Simulation summary

Crystal  Space group  Functional  Result
Pu2ClF6  Immm  r2SCAN+U  Im ε_inter at ħω = 3 eV 0.25; Im ε_inter at ħω = 5 eV 0.59
Sc₆Zn₂In  Immm, no. 71  DFT-r2SCAN  Im ε_inter at ħω = 3 eV 9.1; Im ε_inter at ħω = 5 eV 6.7
BaNi₂AsP  I4mm, no. 107  DFT-r2SCAN  Im ε_inter at ħω = 3 eV 5.1; Im ε_inter at ħω = 5 eV 7.6
La₇Ga₃N₂  Cmmm, no. 65  DFT-r2SCAN  Im ε_inter at ħω = 0.5 eV 45; Im ε_inter at ħω = 0.75 eV 36; Im ε_inter at ħω = 1 eV 31; Im ε_inter at ħω = 1.25 eV 36; Im ε_inter at ħω = 1.5 eV 29; Im ε_inter at ħω = 2 eV 19
Ba₂Ru₄Ge₃As  Amm2, no. 38  DFT-r2SCAN  Im ε_inter at ħω = 0.5 eV 21; Im ε_inter at ħω = 0.75 eV 17; Im ε_inter at ħω = 1 eV 14; Im ε_inter at ħω = 1.25 eV 15; Im ε_inter at ħω = 1.5 eV 16; Im ε_inter at ħω = 2 eV 12
La₄ScZn  P4/mmm, no. 123  DFT-r2SCAN  Im ε_inter at ħω = 3 eV 9.2; Im ε_inter at ħω = 5 eV 4.0
Sc₃OsO  Cmcm, no. 63  DFT-r2SCAN  Im ε_inter at ħω = 0.5 eV 32; Im ε_inter at ħω = 0.75 eV 29; Im ε_inter at ħω = 1 eV 21; Im ε_inter at ħω = 1.25 eV 17; Im ε_inter at ħω = 1.5 eV 16; Im ε_inter at ħω = 2 eV 16
AmZnSbO  P4/nmm, no. 129  DFT-r2SCAN  Im ε_inter at ħω = 0.5 eV 38; Im ε_inter at ħω = 0.75 eV 15; Im ε_inter at ħω = 1 eV 6.7; Im ε_inter at ħω = 1.25 eV 3.6; Im ε_inter at ħω = 1.5 eV 3.2; Im ε_inter at ħω = 2 eV 4.6
Mg₃ZrCd₄  P4/mmm, no. 123  DFT-r2SCAN  Im ε_inter at ħω = 0.5 eV 29; Im ε_inter at ħω = 0.75 eV 29; Im ε_inter at ħω = 1 eV 34; Im ε_inter at ħω = 1.25 eV 42; Im ε_inter at ħω = 1.5 eV 35; Im ε_inter at ħω = 2 eV 23
Y₃AlN₂  P6₃/mmc, no. 194  DFT-r2SCAN  Im ε_inter at ħω = 3 eV 6.2; Im ε_inter at ħω = 5 eV 5.7
Cr6GaSi  Pm-3  DFT-r2SCAN  Im ε_inter at ħω = 3 eV 23; Im ε_inter at ħω = 5 eV 11
NaI₂  C2/c, no. 15  r2SCAN+rVV10  Im ε_inter at ħω = 0.5 eV 0.06; Im ε_inter at ħω = 0.75 eV 0.02; Im ε_inter at ħω = 1 eV 0.01; Im ε_inter at ħω = 1.25 eV 0.01; Im ε_inter at ħω = 1.5 eV 0.05; Im ε_inter at ħω = 2 eV 0.16
LaRh₆GeSb₃  P6̄m2, no. 187  DFT-r2SCAN  Im ε_inter at ħω = 0.5 eV 29; Im ε_inter at ħω = 0.75 eV 24; Im ε_inter at ħω = 1 eV 20; Im ε_inter at ħω = 1.25 eV 21; Im ε_inter at ħω = 1.5 eV 23; Im ε_inter at ħω = 2 eV 23
Mg₄RhIrIn₂  P6̄m2, no. 187  DFT-r2SCAN  Im ε_inter at ħω = 3 eV 8.1; Im ε_inter at ħω = 5 eV 5.5
Mg₂NbIr₅B₂  P4/mbm, no. 127  DFT-r2SCAN  Im ε_inter at ħω = 3 eV 19; Im ε_inter at ħω = 5 eV 12
Sr2Ag5Ga5  Pmmm  DFT-r2SCAN  Im ε_inter at ħω = 3 eV 8.7; Im ε_inter at ħω = 5 eV 4.7